Within scalar-relativistic LDA, the carbon–calcium neutral-atom pair in isolation (lowest electronic state found, head-on collision, by centre-of-mass energy) (remark: not checked against measurements) is found to have a distance of closest approach (at 1000 eV) of 0.3201 Å and a distance of closest approach (at 3000 eV) of 0.1919 Å.
Within r²SCAN, an O atom (bonded to 2 Ga and 1 Zn; 3.69 Å from the defect) at an O vacancy (charge 0; the missing O was bonded to 2 Ga and 1 Zn; nearest metals Ga at 1.5 Å, Ga at 1.6 Å, Zn at 2.1 Å, Zn at 3.4 Å and Ga at 3.5 Å) in amorphous In-Ga-Zn-O (In:Ga:Zn = 1:2:1) (remark: such values missed their lab check; a learned potential made the glass) is found to have a quadrupole coupling C_Q of ¹⁷O of 6.15 MHz and a field-gradient asymmetry η of 0.55.
Al(CH$_2$CHCH$_2$)I adsorbed on the Al/Ni-terminated NiAl(110) surface was studied in optB88-vdW//rev-vdW-DF2 (remark: the same calculation in rev-vdW-DF2 missed its lab check), where its formation energy (against Al(s), CH4(g), HI(g) and H2(g)) equals 0.48 eV.
A Co atom occupying a Hf lattice site (Co$_\text{Hf}$) in monoclinic HfO$_2$ (net spin 2 μB at charge +1 and 3 μB at charge 0, in a metastable form at charge 0) was studied in r²SCAN (remark: the same atoms are lower as another defect; the spin is unsure; a lower electronic state was found; the carrier changes its orbital on the way; the host also self-traps holes; from an extrapolated curve; such barriers missed their lab check, and real ones can be far lower), where its classical capture barrier from the configuration-coordinate curves (hole capture at charge 0) equals 0.08 eV and its Marcus capture barrier (hole capture at charge 0) equals 0.09 eV.
The Mg-Sn pair (Mg$_\text{Si}$–Sn$_\text{Si}$) in quartz (SiO$_2$) in P3$_2$21 (charge -2) was studied in r²SCAN, where its Bader charge of O (one atom 1.1 Å from the defect's centre) equals -1.24 e, its Bader charge of O (one atom 2.2 Å from the defect's centre) equals -1.59 e, its Bader charge of O (one atom 2.6 Å from the defect's centre) equals -1.46 e, its Bader charge of O (one atom 2.7 Å from the defect's centre) equals -1.58 e, its Bader charge of O (one atom 3.0 Å from the defect's centre, the lower in value of 2 sorts there) equals -1.58 e and its Bader charge of O (one atom 3.0 Å from the defect's centre, the higher in value of 2 sorts there) equals -1.46 e.
Within r2SCAN with spin–orbit coupling, tetragonal Ti$_2$Cd in I4/mmm (r2SCAN structure) is found to have a ballistic conductance per area (across the (001) plane) of 0.253 ×10¹⁵ S/m², a ballistic conductance per area (across the (100) plane) of 0.398 ×10¹⁵ S/m², a ballistic conductance per area (across the (110) plane) of 0.428 ×10¹⁵ S/m², a ballistic conductance per area (across the (101) plane) of 0.396 ×10¹⁵ S/m² and a ballistic conductance per area (across the (111) plane) of 0.428 ×10¹⁵ S/m².
the transition state of the gas-phase reaction Si(CH3)2(N(CH3)2)2 + cyclo[NHSiH2NHSiH2] → Si(CH3)2(N(CH3)2)(cyclo[NSiH2NHSiH2]) + HN(CH3)2 (singlet path; second reactant: a molecular model of a silazane ring of two Si; surface modeled: silicon nitride) was studied in ωB97X-D3(BJ), where its magnitude of the imaginary frequency equals 140 cm-1 and its total Hirshfeld charge on the first reactant's atoms equals 0.37 e.
the PtCl₂(CO)₂(a) + SiCl₃(a) → PtCl(CO)₂(a) + SiCl₄(a) step at the silicon-terminated (011) plane of PtSi (indexed with b < a < c) was studied in harmonic transition-state theory on optB88-vdW//rev-vdW-DF2 (remark: the same calculation in rev-vdW-DF2 missed its lab check on barriers; a pose with a barely broken bond is lower; further bonds break past the saddle), where its log10 of the forward rate constant in s⁻¹ (200 °C, per site at unit coverages) equals 7.1, its log10 of the forward rate constant in s⁻¹ (300 °C, per site at unit coverages) equals 8.0 and its log10 of the forward rate constant in s⁻¹ (400 °C, per site at unit coverages) equals 8.7.
Y on Si's site paired with one Si vacancy in YSi in Cmcm was studied in GGA-PBEsol (remark: the same calculation in r2SCAN missed its lab check on diffusion in compounds), where its migration barrier (along a) equals 3.64 eV, its activation energy of diffusion, formation plus migration (along a, stoichiometric crystal at 300 °C) equals 9.04 eV, its migration barrier (along c) equals 2.40 eV, its activation energy of diffusion, formation plus migration (along c, stoichiometric crystal at 300 °C) equals 7.81 eV and its migration barrier counted from the lowest metastable state on its path (along c) equals 1.00 eV.
Within optB88-vdW//r2SCAN+rVV10, the reaction NH2* + BuSH → SBu* + NH3 (BuSH = butanethiol) on amorphous Si$_3$N$_4$ with 4.3×10¹⁴ cm⁻² NH$_2$ and 4.3×10¹⁴ cm⁻² NH (1.16 nm² cell) (remark: not checked against measurements; its edge-sharing tetrahedra may be unusually reactive; one patch of a glass that a learned potential made; the slab has a lower form) is found to have a reaction energy (from the separated reactants to the adsorbed products) of -0.87 eV, a reaction energy (from the separated reactants to the separated products) of -0.29 eV, a reaction energy (from the separated reactants to the separated products, with the surface annealed) of -0.42 eV and a desorption energy of the gaseous product of 0.57 eV.
Within r²SCAN, interstitial N (N$_\text{i}$) in zinc-blende GaAs is found to have a Bader charge of the N atom (defect charge +1) of -1.52 e and a Bader charge of the N atom (defect charge -1) of -1.54 e.
Within HSE, an adatom of H on free-standing puckered monolayer GeS (remark: one charge is never the lowest in HSE06 (negative U); such values missed their lab check) is found to have a transition level above valence band (+1/0) of 1.67 eV, a transition level below conduction band (+1/0) of 0.79 eV, a transition level relative to the vacuum level (+1/0) of -3.92 eV, a transition level above valence band (0/-1) of 1.20 eV, a transition level below conduction band (0/-1) of 1.26 eV and a transition level relative to the vacuum level (0/-1) of -4.39 eV.